Simulation summary

## VRuRhZn in F-43m, Ti substituting for V, 1 in 8
HSE06 results
D(E) averaged from about 0.4 eV below to about 0.4 eV above E$_{F}$: 0.127 states/eV per atom

## orthorhombic CuGeO$_{3}$ in No. 51, B incorporated on the Ge sublattice, 1 of 8 replaced
LDA results
remark: not the ground state; doubtful
net magnetic moment of the simulation cell (spin only): 0.000 μ_B
maximum atom-resolved spin moment: 0.000 μ_B

## TaW4 in I4/m, (100) surface, 10.7 Å film
HSE06 results
D(E) averaged from about 0.2 eV below to about 0.2 eV above E$_{F}$: 0.571 states/eV per atom

## NbSrNO$_{2}$ in No. 46, As incorporated on the N sublattice, 1 of 6 replaced
PBEsol results
substitution energy E$_{sub}$: 3.41 eV

## CuPdPtHf in No. 119, neutral Pd-on-Pt antisite, 32-site supercell
r2SCAN results
average nearest-neighbor outward relaxation at the defect site: -0.001 Å
maximum host-atom displacement Δr$_{max}$: 0.012 Å

## perovskite NbCaO$_{3}$, (001) face, d$_{slab}$ = 10.9 Å
r2SCAN results
D(E) averaged from about 0.2 eV below to about 0.2 eV above E$_{F}$: 0.350 states/eV per atom

## InGaAlAs3 in P3m1
LDA results
calculated occupied-unoccupied gap: 0.173 eV

## Nb$_{2}$ScB$_{4}$ in No. 71, (010) face, d$_{slab}$ = 8.4 Å
r2SCAN+rVV10 results
surface energy per unit area: 4.15 J m⁻²

## AgPd$_{9}$Pt$_{2}$ in No. 123, neutral Ag-on-Pd antisite (site 4 of 4), 24-site supercell
HISS results
D(E) averaged from about 0.4 eV below to about 0.4 eV above E$_{F}$: 0.797 states/eV per atom

## ZrMgSb in No. 139
PBEsol results
elastic tensor component C$_{33}$: 152.3 GPa
elastic tensor component C$_{44}$: 28.22 GPa
Poisson's ratio (Voigt–Reuss–Hill average): 0.297
polycrystalline longitudinal elastic wave velocity v$_{l}$: 4.547 km/s
polycrystalline transverse sound velocity: 2.444 km/s
elastic Debye temperature θ$_{D}$: 286.3 K

## TiZr$_{3}$Se$_{2}$Te$_{6}$ in No. 10, isolated sheet, 1 layer thick
rev-vdW-DF2 results
ΔE$_{f}$: -0.86 eV/atom

## ScYCS in No. 186, (11-20) face, d$_{slab}$ = 8.9 Å
r2SCAN results
surface energy per unit area: 1.63 J m⁻²